Computed values

La3SiN (Pm-3m), (110) surface by r²SCAN -> work function φ 2.37 eV
KLa3Te4 (R-3m), (01-15) surface by r²SCAN+rVV10 -> work function φ 2.81 eV
CrB-type ZrCu, (001) surface by r²SCAN -> work function φ 3.87 eV
ZnAl3 (Pm-3m), (111) surface by r²SCAN -> work function φ 4.00 eV
Ca5Al2 (Ibam), (121) surface by r²SCAN -> work function φ 2.53 eV
La3SnC (Pnma), (010) surface by r²SCAN -> work function φ 2.43 eV
Ba2PtGe3 (P-62m), (10-10) surface by r²SCAN+rVV10 -> work function φ 2.27 eV
HoErOs4 (P63mc), (10-10) surface by r²SCAN+rVV10 -> work function φ 3.36 eV
Ba4Ag3Si20 (R3c), (11-20) surface by r²SCAN -> work function φ 3.54 eV
B2 NiSi (Pm-3m), (111) surface, no spin by r²SCAN -> work function φ 4.71 eV [experimental value: NiSi (Pnma): work function = 4.84 eV]
NiCuBe2 (Fm-3m), (110) surface, no spin by r²SCAN -> work function φ 5.11 eV
thorium monosilicide (ThSi) (I41/amd), (114) surface by r²SCAN+rVV10 -> work function φ 3.20 eV